DFT results

crystal; space group; functional; remark; enthalpy of mixing ΔH_mix from the C2/m end members Li5SbO5 and Na5SbO5 [meV per atom]
Na4LiSbO5; Cm; r2SCAN50; doubtful: it includes the strain energy of another functional's geometry; 38.31